Cs5V2Cl12 (cesium vanadium chloride) in No. 2 | r2SCAN+U+rVV10 | magnetic moment 0.2 μB/atom
Cu3NpCl8 (copper neptunium chloride) in No. 2 | r2SCAN+rVV10 | magnetic moment 0.2 μB/atom
CuMg3O4 (copper magnesium oxide) in No. 221 | r2SCAN meta-GGA | magnetic moment 0.0 μB/atom
intermetallic Y2Al in No. 63 | r2SCAN meta-GGA | magnetic moment 0.0 μB/atom
U2PtSi3 (uranium platinum silicide) in No. 25 | r2SCAN meta-GGA | magnetic moment 0.0 μB/atom
Fr2NbTe3O12 in No. 166 | r2SCAN meta-GGA | magnetic moment 0.0 μB/atom
Fr2LiYbCl6 in Fm-3m | r2SCAN+rVV10 | magnetic moment 0.1 μB/atom
Ba2NiPuO6 (barium nickel plutonium oxide) in No. 225 | r2SCAN+U | magnetic moment 0.4 μB/atom
intermetallic ScTi3 in No. 194 | r2SCAN meta-GGA | magnetic moment 0.0 μB/atom
intermetallic TiNi4Zn5 in No. 123 | r2SCAN meta-GGA | magnetic moment 0.0 μB/atom
intermetallic YRh2Cu3 in No. 191 | r2SCAN meta-GGA | magnetic moment 0.1 μB/atom
intermetallic Ti2IrPd in No. 123 | r2SCAN meta-GGA | magnetic moment 0.0 μB/atom
CsAgIrCl6 (cesium silver iridium chloride) in No. 149 | r2SCAN+rVV10 | magnetic moment 0.1 μB/atom
Li2Cr(CO3)(PO4) in No. 4 | r2SCAN+U | magnetic moment 0.0 μB/atom
GdCoTeO6 in No. 163 | r2SCAN+U | magnetic moment 0.8 μB/atom
Mn2SeBr2 in No. 166 | r2SCAN+rVV10 | magnetic moment 0.0 μB/atom